First-principles data

[GGA-PBEsol] Al5P4As [Cm]: lowest optical phonon frequency at Γ (imaginary shown as negative) = 92.27 1/cm
[HSE] Rh7Lu4Ge6 [Im-3m, no. 229], neutral Lu interstitial, vs. pure elements, 34 atoms/cell (remark: doubtful: it includes the strain energy of another functional's geometry): formation energy = 4.44 eV
[BEEF-vdW] RuHfGe [Cc, no. 9], As dopant on a Ge site (next to 3 Hf and 6 Ru), on 1 of 12 sublattice sites (remark: doubtful: it includes the strain energy of another functional's geometry): substitutional energy = -0.05 eV
[MS0] SnHf4C2As [P-6m2, no. 187] (remark: doubtful: the average over energy may be far from the value at the Fermi level itself, and can even change the other way): electronic DOS in a window of about ±0.4 eV centered on the Fermi energy = 0.317 states/eV per atom
[rVV10] MoNiB2 [P21/m], (010) surface, 9.1 Å film (remark: doubtful: it includes the strain energy of another functional's geometry): γ_surf = 3.23 J/m^2
[EAM (force field)] Al3Ag3MoTi [Pmmm, no. 47]: cell volume per atom = 17.2 Å^3/atom
[r2SCAN+D3(BJ)-ATM] half-Heusler PtTiGe, Be dopant on a Pt site, on 1 of 8 sublattice sites: net μ_spin per cell = 1.99 μB, largest on-site spin moment = 0.320 μB
[r2SCAN+D3(BJ)] ordered GaP0.125As0.5Sb0.375 [Cm, no. 8], neutral vacant As site (site 4 of 4), periodic cell with 32 atoms: calculated HOMO-LUMO gap = 0.000 eV
[DD-RSH-CAM] BiTl2NaI6 [R3, no. 146], Se dopant on an I site (site 1 of 2), on 1 of 18 sublattice sites: calculated largest gap near EF = 1.927 eV, calculated HOMO-LUMO gap = 1.515 eV, net μ_spin per cell = 1 μB, largest on-site spin moment = 0.386 μB
[GGA-PBEsol] chalcopyrite In0.5Ga0.5Sb: arithmetic mean of the Voigt and Reuss shear moduli = 25.09 GPa, isotropic Young's modulus in the Voigt–Reuss–Hill (VRH) scheme = 63.87 GPa, C11 = 70.32 GPa, C12 = 35.40 GPa, C13 = 35.40 GPa, C33 = 68.95 GPa
[SCAN] ordered Ga0.25Al0.75As0.5Sb0.5 [P3m1, no. 156], Hg dopant on a Ga site, on 1 of 4 sublattice sites (remark: doubtful: it includes the strain energy of another functional's geometry): substitutional energy = 0.91 eV
[BEEF-vdW] MgSc14Hf [P4/mmm], neutral Sc vacancy (site 5 of 5), 32-atom cell: electronic DOS in a window of about ±0.4 eV centered on the Fermi energy = 1.783 states/eV per atom
[DFT-LDA] MoHfO4 [I4_1/amd, no. 141], neutral Mo on the Hf site, vs. pure elements, 24 atoms/cell (remark: doubtful: it includes the strain energy of another functional's geometry): formation energy = 5.73 eV
[r²SCAN] NbMoCo6 [Pmm2], Fe substituting for Mo, 1 in 4: substitutional energy = 0.00 eV
[r²SCAN] Bi3Pd2Sr2 [C2/m, no. 12]: cell volume per atom = 27.8 Å^3/atom
[HSE] Ti6C3O2 [C2/m, no. 12], (110) surface, d_slab = 4.3 Å: calculated electronic band gap = 0.00 eV
[optPBE-vdW] ZnRh2B [Cmcm, no. 63], (110) surface, d_slab = 13.9 Å (remark: doubtful: it includes the strain energy of another functional's geometry): γ_surf = 2.03 J/m^2
[r²SCAN] RhMg2 [I4/mcm, no. 140], Li dopant on a Mg site, on 1 of 16 sublattice sites: a-axis lattice constant = 6.137 Å, c lattice constant = 5.809 Å, ⟨dNN⟩ (dopant site, 4-fold coordination) = 2.669 Å, atomic volume change ΔΩ/Ω0 = -0.849 %
[r²SCAN] Co6IrTi [P4/mmm, no. 123] (remark: doubtful): electronic DOS in a window of about ±0.4 eV centered on the Fermi energy = 0.838 states/eV per atom, degree of spin polarisation around EF = -57.70 %, largest on-site spin moment = 1.882 μB
[BEEF-vdW] HgI2, Al substituting for Hg in a sheet, 1 in 8 (remark: doubtful): E_vac − EF = 4.96 eV
[HISS] ordered Hg0.5Zn0.5Se0.5Te0.5 [P3m1, no. 156], (11-20) surface, d_slab = 6.4 Å: ionization potential = 6.12 eV
[HSE] Al2Ga3ScN6 [R3, no. 146], neutral vacant Al site (site 1 of 2), periodic cell with 48 atoms: calculated largest gap near EF = 1.777 eV, calculated HOMO-LUMO gap = 0.744 eV, net μ_spin per cell = 3 μB, largest on-site spin moment = 0.581 μB
[vdW-DF-C09] MnK2Cl4Br2 [I4/mmm, no. 139], (101) surface, d_slab = 22.6 Å: ionization potential = 6.16 eV
[GGA-PBEsol] IrGeP [Pmn21], (100) surface, 10.1 Å film: γ_surf = 1.82 J/m^2